Calculated properties

[GLLB-SC] hexagonal K₃Sb, at 4 gigapascals (remark: doubtful): orientationally averaged effective hole mass (harmonic average) = 1.690 m_e
[GGA-PBE] GaBiO₃ in C2/m, no. 12: orientationally averaged effective hole mass (harmonic average) = 1.901 m_e
[rev-vdW-DF2] ordered W₀.₇₅Mo₀.₂₅S₀.₂₅Se₁.₇₅ in P3m1, no. 156, ε_biax = +1% in the (0001) plane: orientationally averaged effective hole mass (harmonic average) = 0.941 m_e, total energy per atom referenced to zero strain = 2.705 meV atom⁻¹, mean in-plane stress σ_∥ (positive = tensile) = 2.208 GPa
[DFT-LDA] GeBiSbS4 in R3m (remark: doubtful): orientationally averaged effective hole mass (harmonic average) = 0.246 m_e